DFT results

1. hydroxylated (101) surface of α-cristobalite SiO2, 4.9 OH nm⁻², all single silanols, reaction O-SbCl2* + H2S → O-SbCl(SH)* + HCl (co-reactant's ligand exchange; following O-H* + SbCl3 → O-SbCl2* + HCl; the grafted Sb is bonded to one O of the surface), 1.63 nm² surface cell: transition-state theory on rev-vdW-DF2//r2SCAN+rVV10 (remark: r2SCAN+rVV10 missed its lab check on barriers; a higher saddle may lie on the way; the products lie above the transition state) log10 of the rate in s⁻¹ per unoccupied site for gas-phase reactant at 1 Torr crossing the barrier at 100 °C -1.2, log10 of the rate in s⁻¹ per unoccupied site for gas-phase reactant at 1 Torr crossing the barrier at 200 °C -0.6, log10 of the rate in s⁻¹ per unoccupied site for gas-phase reactant at 1 Torr crossing the barrier at 300 °C -0.2, log10 of the rate in s⁻¹ per unoccupied site for gas-phase reactant at 1 Torr crossing the barrier at 400 °C 0.1, log10(k/s⁻¹) from the adsorbed state at 100 °C 3.3, log10(k/s⁻¹) from the adsorbed state at 200 °C 4.9